K2PbCr2O8 in R-3m, No. 166, point defect V_O⁰ (site 1 of 2), supercell of 26 atoms; hybrid DFT (HSE06) (remark: doubtful: the cell's symmetry or starting geometry may have kept it from a lower structure); calculated largest energy gap near the Fermi level 1.651 eV; calculated HOMO-LUMO gap 0.000 eV
BaZn5 in Cmcm, No. 63, point defect Au_Zn (site 2 of 3), sublattice concentration 1/20; hybrid DFT (HSE06) (remark: doubtful: it includes the strain energy of another functional's geometry); substitution energy E_sub -0.6 eV
Zr2Pd2Cu2GaAl in P-4m2, neutral Ga-on-Al antisite, 32-atom cell; DFT (r2SCAN); near-Fermi-level density of states (DOS, window half-width ≈ 0.4 eV) 0.386 states/eV per atom
Sc5Bi(100) surface in Cmmm, No. 65, 4.5 Å thick; DFT-PBEsol; γ_surf 1.1 J m⁻²
VZn7 in Fm-3m, Cr substituting for V, 1 in 4; MACE-MPA-0 (machine-learned potential); substitution energy E_sub 0.3 eV
Ti2Cu3Al in P6_3/mmc, No. 194; r2SCAN+D3(BJ) (remark: doubtful: it includes the strain energy of another functional's geometry); formation energy per atom -0.3 eV per atom
CrMn2Ni in Fm-3m, No. 225; DFT-PBEsol (remark: doubtful); net spin moment 1.0 μB/atom
MnPt2Se6, point defect Se_Pt⁰ in a sheet, supercell of 27 atoms; mBEEF; E_vac − E_VBM 5.8 eV
M'-lutetium orthotantalate, point defect Au_Ta, sublattice concentration 1/4; DFT (r2SCAN); substitution energy E_sub 12.4 eV
ordered Sn0.125Ge0.75Si0.125 in I-4, No. 82; TASK; median photon energy hν for optical transitions 3.845 eV
Ta10Ga6C in P-31m, No. 162, point defect Ge_Ga, sublattice concentration 1/12; DFT (r2SCAN); cell parameter a 7.686 Å; lattice constant c 5.246 Å; avg. dopant–NN distance (12 neighbors) 2.848 Å; change in average atomic volume -0.091 %
Sc6Zn5Sn(010) surface in Cmmm, No. 65, 7.1 Å thick; DFT-PBEsol; near-Fermi-level density of states (DOS, window half-width ≈ 0.2 eV) 0.992 states/eV per atom
Y2HfP3 in I4/mmm, No. 139, point defect Hf_Y⁰, supercell of 30 atoms; hybrid DFT (HSE06); near-Fermi-level density of states (DOS, window half-width ≈ 0.4 eV) 0.247 states/eV per atom
SrSnTeO6 in P312, In substituting for Sn, 1 in 6; HLE17; total spin moment per cell 1 Bohr magnetons; largest local spin magnetic moment μ_spin 0.102 Bohr magnetons
Hf2Ni2Zn3(100) surface in C2/m, No. 12, 8.2 Å thick; DFT-PBEsol; work function Φ 3.9 eV
BaPdP in P2_13, No. 198, point defect C_i⁰, 24-atom supercell, elemental reference states; r2SCAN+SOC (remark: doubtful: it includes the strain energy of another functional's geometry); E_f 2.6 eV
KAg2PSe4(100) surface in I-42m, No. 121, 10.3 Å thick; DFT (r2SCAN); CBM depth below vacuum 3.5 eV
Mg2SeBr2 in C2/m, No. 12; PET-OMAD-S+D3(BJ) (machine-learned potential); B_0 34 GPa
Cs2BeO2 in C2/m, No. 12, point defect V_Cs⁰ (5-fold site), 30-atom supercell, elemental reference states; r2SCAN+rVV10 (remark: doubtful: it includes the strain energy of another functional's geometry); E_f 3.3 eV
TiV2Ir in F-43m, No. 216, point defect Ti_V⁰ (next to 4 Ti and 4 V), supercell of 32 atoms; r2SCAN+D3(BJ); near-Fermi-level density of states (DOS, window half-width ≈ 0.4 eV) 0.817 states/eV per atom
YAuGa6 in P4/mmm, Pt substituting for Au, 1 in 4; DFT (r2SCAN); near-Fermi-level density of states (DOS, window half-width ≈ 0.4 eV) 0.259 states/eV per atom
Ni2SnTe2 in P6_3/mmc, No. 194, free-standing 2D crystal, number of layers: 1; r2SCAN+D3(BJ); work function Φ 5.1 eV
Y3ScIn4, (110) film, about 10 Å thick, with Al for the outermost In; DFT (r2SCAN); near-Fermi-level density of states (DOS, window half-width ≈ 0.2 eV) 0.634 states/eV per atom
AgH3NBr in P21/m, (010) surface, 8.9 Å film; hybrid DFT (HSE06); calculated minimum direct band gap 3.726 eV
SrIn in C2/m; WC; near-Fermi-level density of states (DOS, window half-width ≈ 0.4 eV) 0.354 states/eV per atom
ZrCoGe(001) surface in P4/nmm, No. 129, 12.8 Å thick; DFT-PBEsol; γ_surf 1.5 J m⁻²
Ta3HfO8 in Pmmm, No. 47; DFT (r2SCAN); formation energy per atom -3.0 eV per atom
La2Ni4GaSi3 in P-4m2; AM05; near-Fermi-level density of states (DOS, window half-width ≈ 0.4 eV) 0.712 states/eV per atom
Zn3Cd5Hg2Se2Te8 in Pm, No. 6; Stillinger-Weber (force field); polycrystalline transverse sound velocity 1.803 km/s; Θ_D (elastic) 191.6 K
Cu3Al(0001) surface in P6_3/mmc, No. 194, 8.4 Å thick; MGGAC; work function Φ 4.9 eV
Au3InSb2(001) surface in I4/mmm, No. 139, 8.6 Å thick; hybrid DFT (HSE06); work function Φ 4.6 eV
Ga3PAsSb in P1, No. 1, point defect Cu_i⁰, 24-atom supercell, elemental reference states; PET-MAD-S 1.6 (machine-learned potential); E_f 1.5 eV